First-principles data

Task: estimate the HSEsol result for SrYAgSe3 [Cmcm].
Answer: E_f -1.74 eV per atom

Task: estimate the r²SCAN result for CoGa3 [P4_2/mnm].
Answer: bulk modulus 113 GPa

Task: estimate the PBE result for HfGa4 [Cmcm].
Answer: E_f -0.23 eV per atom

Q: What does r2SCAN+U give for Pb2FeTaO6 [Amm2]?
A: The V/N is 13.0 Å^3/atom.

Q: What does r²SCAN give for K2CrIr3P4 [C222]?
A: The calculated density is 6.76 g/cm^3, the formation energy with respect to competing phases is 14 meV atom⁻¹, the cohesive energy (E_coh) is 4.68 eV per atom and the density of states at the Fermi energy is 0.24 per eV per atom.

Task: estimate the HSE06 result for CsTlIn2Te4 [I422].
Answer: calculated electronic band gap 2.12 eV

Task: estimate the r²SCAN result for CrTc [Pm-3m].
Answer: calculated density 9.49 g/cm^3, formation energy with respect to competing phases 141 meV atom⁻¹, cohesive energy (E_coh) 4.73 eV per atom and density of states at the Fermi energy 0.94 per eV per atom

Task: estimate the HSE06 result for TlLuF4 [I4/mcm].
Answer: calculated min. direct gap 4.27 eV

Q: What does HSE06 give for LiBaSb [F-43m]?
A: The calculated min. direct gap is 2.22 eV.

Task: estimate the r2SCAN+U result for LiFeCr4O8 [F-43m] (remark: the magnetic order is undecided).
Answer: magnetic moment 0.07 Bohr magnetons per atom
When Li0.5Fe0.5Cr2O4 (alloy, F-43m) is measured, the saturation moment per atom is 0.014 μB.

Task: estimate the HSE06 result for 2H-PbI2 [P-3m1].
Answer: calculated min. direct gap 3.09 eV
In experiments on it, the band gap is 2.5 eV.

Task: estimate the HSE06 result for pyrochlore Cd2Os2O7.
Answer: magnetic moment 0.00 Bohr magnetons per atom

Q: What does DD-r2SCANH with spin-orbit coupling give for Cs2Rb3Li2F7 [I4/mmm]?
A: The calculated electronic band gap is 10.45 eV.

Q: What does PBE give for HoSI [R-3m]?
A: The E_f is -1.79 eV per atom.

Task: estimate the r²SCAN result for Ti6RuB2 [Cmmm].
Answer: calculated electronic band gap 0.00 eV

Q: What does r2SCAN+U give for Sr2NiCoO6 [I4/mmm]?
A: The V/N is 11.2 Å^3/atom.